Q: What does PBE+D3(BJ) give for Sn3TiS4Se4 (space group P3m1) (+2% strain along [0001], no Poisson relaxation)?
A: The calculated smallest direct gap is 0.307 eV.

Task: estimate the r2SCAN meta-GGA result for titanium ditelluride (space group Pa-3) (in the HfTe2 lattice).
Answer: total magnetic moment per atom 0.67 μB/atom